Computed values

According to r2SCAN, monoclinic Co3Pt7 (#12) has a bulk modulus of 241 GPa. At the HSE06 level, cubic Bi3ScO6 (#206) shows a computed band gap of 3.26 eV. According to the study of doping limits (r²SCAN, against HSE06's band edges), orthorhombic Mg2SiSe4 (#62) has a n-type doping limit below the conduction-band bottom of 0.85 eV and a p-type doping limit above the valence-band top of -0.07 eV. According to r2SCAN, DyNiSi2 (Cmcm) has a volume of 16.0 Å³ per atom. At the r2SCAN level, orthorhombic CaGaP (#62) shows a formation energy of -0.94 eV per atom. At the r²SCAN+U+rVV10 level, Ba4CaCu2O6(CO3) (Amm2) shows a shear modulus of 36 GPa and a Young's modulus of 94 GPa. At the r2SCAN level, tetragonal ordered HgGe0.5Si0.5P2 (#82) shows a formation energy of -0.07 eV per atom. At the r²SCAN+rVV10 level, Ni2MnTe3 (Pmmn) shows a volume of 22.5 Å³ per atom. At the r2SCAN level, tetragonal ordered Mg0.5Zn0.5SiP2 (#82) shows a density of 2.82 g/cm³, an energy above competing phases of 16 meV/atom and a cohesive energy of 3.71 eV/atom. According to r2SCAN, tetragonal TiTaGe (#129) has a formation energy of -0.49 eV per atom. According to r2SCAN, hexagonal La4S3I (#194) has a surface energy of the lowest termination of the easiest face of 0.01 J/m² and a work function of the lowest termination of the easiest face of 3.95 eV. According to HSE06, monoclinic Hf3SnO8 (#3) has a complexity factor of the electrons in HSE06 of 1, an electron mass in HSE06, in the lightest direction of 0.89 mₑ, an electron mass in HSE06, in the heaviest direction of 1.73 mₑ, a least vertical distance from the electrons' band to the next, near its edge, in HSE06 of 1.11 eV, an assured complexity factor of the electrons in HSE06 of 1 and an assured density-of-states mass of the electrons in HSE06 of 1.08 mₑ. According to r²SCAN+rVV10, the (100) surface of Mg3ZnS4 (Pmn21) has a surface energy of 0.71 J/m². At the HSE06 with spin-orbit coupling level, tetragonal Ga16BiAs11P4 (#121) shows a spin splitting at the conduction edge in HSE06 of 0.000 meV, a linear coefficient of the conduction edge's spin splitting in HSE06 of 0.00 eV Å, a share of Rashba's pattern in the conduction edge's spins in HSE06 of 0.00 %, a valley splitting of the valence edge in HSE06 of 0.000 meV and an excess of the least direct gap over the band gap with spin-orbit coupling in HSE06 of 0.00 eV. At the DD-r²SCANH level, Nd5AgSe8 (I-4) (remark: 4f levels left out) shows an excess of the least direct gap over the band gap by DD-r2SCANH of 0.17 eV. According to r²SCAN+U, the trigonal SrMn2F6(11-22) surface (#162) has a surface energy of 0.54 J/m². At the r2SCAN level, rhombohedral Ba2PCl (#166) shows a density of 3.98 g/cm³, an energy above competing phases of -53 meV/atom and a cohesive energy of 4.15 eV/atom. Experimentally, it has a density of 4.01 g/cm³ (anti-α-NaFeO2 type). At the r²SCAN+rVV10 level, the (101) surface of BaSm2Te4 (Pnma) shows a surface energy of 0.66 J/m². At the r²SCAN+rVV10 level, the monoclinic SnGeS3(1 0 0) surface (#14) shows an ionization potential of 5.64 eV. According to r²SCAN0, cubic Ca26HgO27 (#225) has a formation energy of -3.10 eV per atom. According to a hydrogen-like model (on r²SCAN's band mass), interstitial Cd in Cd2OTe (I-42d) (remark: a hydrogen-like estimate) has a defect's donor level, below the conduction-band bottom of 0.01 eV and a defect's deepest level, from the nearer band edge of 0.02 eV. At the PBEsol level, tetragonal Zr2CuSb3 (#115) shows a bulk modulus of 104 GPa. According to r2SCAN, tetragonal YNi47Cu16 (#139) (remark: the magnetic order is undecided) has a largest atomic moment of 0.67 μB, a magnetisation of 0.42 T and a size of the spin polarisation at Fermi level of 56 %. According to r²SCAN+rVV10, against HSE06's band edges, interstitial O in Ag3InGa2Se6 (I-4) has a defect's acceptor level, above the valence-band top of 1.17 eV and a defect's deepest level, from the nearer band edge of 0.09 eV. At the r2SCAN level, hexagonal Cu2HfIn (#194) shows a net magnetic moment of 0.00 μB per atom. According to r2SCAN, the B2 TiTc(2 1 0) surface has a surface energy of 2.82 J/m². At the r2SCAN level, monoclinic AgZn3InS5 (#4) shows a formation energy of -0.80 eV per atom. At the HSE06 level, Ga7AlBi8 (F-43m) shows a computed band gap of 0.00 eV. According to r2SCAN, the rhombohedral Pd12Cu6Sb(0001) surface (#148) (remark: on (0001), O next to Cu and Pd, H to Pd) has a barrier to splitting adsorbed H2O in r2SCAN of 0.97 eV, a barrier to splitting gaseous H2O in r2SCAN of 0.54 eV, an energy of H2O's fragments side by side in r2SCAN of -0.36 eV and a transition-state energy for splitting H2O in r2SCAN of 0.54 eV. According to r²SCAN+rVV10, tetragonal CaPr2Te4 (#122) (remark: 4f moments left out) has a net magnetic moment of 0.00 μB per atom. At the r²SCAN+rVV10 level, monoclinic Pr4C2Br5 (#12) shows a bulk modulus of 33 GPa. According to r2SCAN, monoclinic LiNpO4 (#14) has a computed band gap of 1.51 eV.